Calculated properties

## reactant complex (RC) of WCl5(g) + cyclo[OSiH2OSiH2](g) → W(OSiH2OSiH2Cl)Cl4(g), doublet; second reactant: a molecular model of a siloxane ring of two Si; surface modeled: silica
ωB97M-V//ωB97X-D3(BJ) results
remark: not checked against measurements; strong spin-orbit coupling is left out
ΔH(298 K) relative to separated reactants: -99.1 kJ mol⁻¹

## monoclinic Hf0.5Zr0.5O2, space group P21/c, doped with magnesium (3.12% of cation sites) and containing 1.56% compensating oxygen vacancies, polar-phase (001) in-plane lattice, ε∥ = -1%, this phase in its lowest-energy epitaxial orientation, single quasirandom Zr16Hf15MgO63 supercell
DFT-LDA results
remark: not checked against measurements
energy relative to the polar o-phase (Pca2_1) film: -32.1 meV per formula unit

## B in place of one Ti atom 4.2 Å below the TiN(100) surface, B shifts off the site during geometry optimization
RPBE on rescaled rev-vdW-DF2 geometries results
remark: the same calculation in rev-vdW-DF2 missed its lab check on pure metals; run without spin, though it may be magnetic
substitution energy E_sub with BH3 gas minus 3/2 H2 as the B reservoir and solid Ti as the Ti reservoir: 2.99 eV

## ZnGaInO4 in P2/m, nearest-neighbor Mg_Zn–V_Ga pair, host with row-type Ga–Zn order, defect in charge state q = -3
r2SCAN meta-GGA results
remark: such values missed their lab check
O 1s binding energy shift from the defect-free crystal in the initial-state approximation, for one atom 3.4 Å from the defect centre (lower value of 2 site types at this distance): -1.90 eV
O 1s BE shift vs. defect-free bulk in the initial-state approximation (single atom 3.4 Å from the defect centre, higher-valued of 2 environments at this distance): -1.24 eV

## the gas-phase reaction Ru(chd)(CO)2 + Si(OH)3(Si(OH)3) → Ru(Si(OH)3)2(chd)(CO)2, second reactant: a molecular model of an oxygen vacancy, which is an Si-Si bond; surface modeled: silica; chd: 1,3-cyclohexadiene
transition-state theory with Eckart tunneling on ωB97M-V//ωB97X-D3(BJ) results
remark: not checked against measurements; overstated, as the saddle lies below the reactants
log₁₀ of the rate coefficient in cm³ molecule⁻¹ s⁻¹ at 100 °C in the high-pressure limit: -14.5
log₁₀ of the rate coefficient in cm³ molecule⁻¹ s⁻¹ at 200 °C in the high-pressure limit: -15.1
log₁₀ of the rate coefficient in cm³ molecule⁻¹ s⁻¹ at 300 °C in the high-pressure limit: -15.4
log₁₀ of the rate coefficient in cm³ molecule⁻¹ s⁻¹ at 400 °C in the high-pressure limit: -15.6

## the gas-phase dissociative ionization e⁻ + CH2SiH3 → SiH2CH2⁺ + H + 2 e⁻, parent molecule: silylmethyl radical
ωB97M-V//ωB97X-D3(BJ) results
remark: not checked against measurements
thermochemical threshold at 0 K: 10.99 eV

## NiAl in Pm-3m, Nb on Ni's site at the antiphase boundary on (110), with a shift of 1/2[1-11], after sliding sideways from the ideal structure
r2SCAN meta-GGA results
nearest-neighbour distance of Nb at the site closest to the fault plane: 2.566 angstrom
Q_Bader(Nb), far from the fault: -1.24 e
distance between Nb and its closest neighboring atom, far from the fault: 2.59 angstrom
relaxation volume at a bulk-like site far from the fault plane: 12.1 Å³

## α-Al2O3, C_i, μ_tot(q = +2) = 0 μB, μ_tot(q = +1) = 1 μB, q = +2 in a metastable atomic configuration
HISS results
remark: the same atoms are lower as another defect; one charge is never the lowest (negative U); from an extrapolated curve; such values missed their lab check
Franck–Condon relaxation energy in charge state +1 after a vertical transition from charge state +2: 5.64 eV
S (q = +1, from the q = +2 geometry): 93

## TeOBr2 + O channel of gas-phase TeO2Br2 dissociation
B2GP-PLYP-D3(BJ)//ωB97X-D3(BJ) results
remark: not checked against measurements
bond dissociation energy at 0 K: 1.99 eV

## bare (0001) face of ruthenium, reaction Ru(EtCp)2 → C14H17Ru* + H* (by C-H scission; Ru(EtCp)2 = bis(ethylcyclopentadienyl)ruthenium) at a full inhibitor layer of isopropanol (bound by iPrOH → C3H7O* + ½ H2; 3.8 per nm²), less one molecule per cell,, surface cell area 1.57 nm²
r2SCAN+rVV10 results
remark: the inhibitors move aside, over an unknown barrier
d(C–H) of the reacting pair at the TS: 1.41 angstrom
d(H–Ru) of the reacting pair at the TS: 1.67 angstrom
d(C–Ru) of the reacting pair at the TS: 2.11 angstrom

## gas-phase reaction SiCl(OH)3 → Si(OH)3 + Cl
a collision-limit estimate on ωB97M(2)//PBE0-D3(BJ) results
remark: not checked against measurements
upper bound on log10(k∞/s⁻¹) at 200 °C: -37.5
upper bound on log10(k∞/s⁻¹) at 300 °C: -27.9
upper bound on log10(k∞/s⁻¹) at 400 °C: -21.2

## perovskite SrTiO3 with 1 Mg for Sr in 8 formula units, stress-free, space group Amm2, pseudocubic axes a ≤ b ≤ c
DFT-LDA results
remark: not checked against measurements
unit-cell edge length a: 3.808 angstrom
unit-cell edge length b: 3.875 angstrom
c-axis length: 3.875 angstrom
formula unit volume Vfu: 57.19 Å³
avg. ∠M–X–M (X = anion linking MX₆ octahedra): 165.5 deg
maximum deviation of the cell angles from 90°: 0.7 deg

## amorphous indium gallium zinc oxide with an atomic ratio of In:Ga:Zn = 4:1:1, O atom (bonded to 2 In and 1 Ga; 3.25 Å from the defect) at an O vacancy (charge +2; the missing O was bonded to 4 In; nearest metals In at 2.2 Å, In at 2.2 Å, In at 2.7 Å, In at 3.4 Å and In at 3.7 Å)
r2SCAN meta-GGA results
remark: not checked against measurements; a learned potential made the glass; includes a lasting rearrangement of the glass; without the cell's charged background, about 0.2 eV higher per unit of positive charge; with the core hole its sign may differ
initial-state ΔBE(O 1s) vs. the O mean in the defect-free film: -0.35 eV
O 1s binding energy shift without final-state effects, relative to the same atom in the absence of the defect: -0.51 eV

## H3O⁺-promoted acid hydrolysis of the Si–N bond at the Si(NH2)2-NH unit of the silicon nitride model ring Si(NH2)2NH(SiH2NH) in water, extra explicit waters: 3, etchant: 1 M, mechanism: associative
PBE0-D3(BJ)/SMD//B3LYP-D4 results
remark: this method missed its lab check; in ωB97M-V/SMD it lies below a neighboring minimum, so is no barrier from that side
relative Gibbs energy of TS2 (hydrogen transfer, 25 °C, separated reactants as zero): -20.0 kJ mol⁻¹
ΔG(separated reactants → TS3) at 25 °C with 2 H transfers in TS3: -22.7 kJ mol⁻¹

## C2H2(ads) → 2 CH(ads) on Mo5Si3(110) with Si termination
rev-vdW-DF2 results
remark: not checked against measurements
energy change of the surface reaction, each species adsorbed on its own: 0.11 eV

## hexafluorobutadiene adsorbed on bare rutile SnO2(110), coverage 0.78 per nm², intact
r2SCAN+rVV10 results
remark: electrons probably enter the slab's conduction band, so it's sensitive to the cell and method; a lower structure may have been missed
nonlocal dispersion component of E_ads: -0.50 eV